Computed values

bare NiSi(010), in the setting Pnma, whose b is the shortest axis, surface Si atom (bonded to H, 4 Ni and Si; 0.2 Å above the adsorbate-free surface's top heavy atom) beside reacted MeSH (split into CH3S (on Si) and H (on Si)), coverage 0.89 per nm²; r2SCAN+rVV10 (remark: the thin slab distorts; the surface is metastable, as it has a lower form; other products may be lower); internuclear distance of the silicon-hydrogen bond: 1.50 Å; smallest bond length d(Si–Ni): 2.28 Å; longest Si–Ni bond length: 2.38 Å; bond distance R(Si–Si): 2.57 Å
CH2C(O)CHC(CH)O(ads) on Mo(111); rev-vdW-DF2 (remark: this method missed its lab check); formation energy relative to CH4(g), H2O(g) and H2(g): 3.24 eV
P42/nmc-phase HfO2 (tetragonal), epitaxially strained to the (011) plane of the polar phase at +3% biaxial strain, in its own lowest-energy orientation; PBEsol (remark: not checked against measurements; the tetragonal cell is distorted, and is tetragonal only on average); mean high-frequency relative permittivity: 5.07
rutile MgF2 (space group P42/mnm), S on F's site; r2SCAN with HSE06 band edges (remark: an unsure finite-size correction; the carriers may be the host's own; a charge may not be stable; the host's gap may be too narrow; this method missed its lab check); ε(+3/+4) − E_v: 0.78 eV; E_c − ε(+3/+4): 8.69 eV